Calculated properties

Compound, Case, Functional, Remark, Result
one added water molecule (whole or as two hydroxyls) in amorphous In-Ga-Zn oxide (In:Ga:Zn = 3:1:1), "at a site beside a void where it rests at charge 0 as a whole molecule, with O bonded to In at 2.33 Å, In at 2.59 Å", HSE06, "a learned potential made the glass; not checked against measurements, and a related check on crystals missed; one site in one model", E_2OH − E_molecule 0.00 eV
"Ir_2 cluster on Si(100)-(2×1) with H on both dimer atoms, one apiece", "lowest-energy isomer located, incl. any surface reaction", HSE06+D3(BJ)//r2SCAN+rVV10, "the same calculation in r2SCAN+rVV10 missed its lab check; it reacts with the surface, and a lower structure may well be missing", cluster binding energy per atom with respect to atoms in vacuum (> 0 if bound) 5.58 eV
Ru(0001) with its terrace covered by 4.0 Cl per nm², "etch step *RuCl3 + *Cl → RuCl4(g) (the Ru is an adatom, and takes Cl from the terrace), 1.01 nm² supercell", RPBE//r2SCAN+rVV10, not checked against measurements; a structure isn't fully relaxed; the open-shell product is less sure, product desorption energy 3.47 eV; desorption energy of the gas-phase product from its most stable adsorbed configuration found 3.62 eV
the gas-phase ligand exchange RuCl2(CO)3 + Si2H6 → RuHCl(CO)3 + SiH3SiH2Cl, -, ωB97X-D3(BJ), -, "reacting Ru-Cl bond length in reactant 1 2.31 Å; Ru-Cl Mayer BO (reacting bond, reactant 1) 0.95; Hirshfeld partial charge on the Ru atom of the first reactant 0.39 e; d(Si–H) of the reacting bond in the second reactant 1.49 Å; MBO of the reacting Si–H bond in reactant 2 0.95; q_Hirshfeld(Si) at the reaction site in reactant 2 0.2 e"
"SiO2(101) (α-cristobalite, single SiOH: 4.9 nm⁻²)", "Cl atom (in Cl2HMoO2; bonded to Mo; accepting an H bond from O; one of 2 alike) of the adsorbed product of the step O-MoOCl3* + H2O → O-MoOCl2(OH)* + HCl (earlier: MoOCl4 binds at O-H and loses Cl as HCl), adsorbed at a surface density of 0.61 × 10¹⁴ per cm²", PBEsol ΔSCF on r2SCAN+rVV10 geometries, "its lab check passed, but had no case like this; the product may have lower forms", "Cl 2p3/2 core-level binding energy (CLBE, from the surface's pre-adsorption vacuum level, aligned to one measured peak) 204.44 eV"
ZrF2Cl⁺ + Cl + 2e⁻ channel in electron ionization of gaseous ZrF2Cl2, -, B2GP-PLYP-D3(BJ)//ωB97X-D3(BJ), not checked against measurements, 0 K thermochemical threshold energy 12.96 eV
removal of OH from gaseous HfCl(OH) to leave HfCl, -, CCSD(T)//ωB97X-D3(BJ), not checked against measurements; the spin-orbit correction may lower a closed shell slightly too much, "bond strength (BDE, 0 K) 5.82 eV"
"(NH2 + H)/AlN(10-10) at full coverage (one NH2 atop each surface Al, one H atop each surface N)", "band of the N-H stretch of weakly hydrogen-bonded NH bonded to three Al (2 modes per cell) at the reacting site before the step N-H* + HfCl4 → N-HfCl3* + HCl, 0.9 nm² surface cell", PBEsol, "not checked against measurements; rough, from few k-points", "infrared intensity per cell, sum of the two in-plane polarizations 560 km/mol"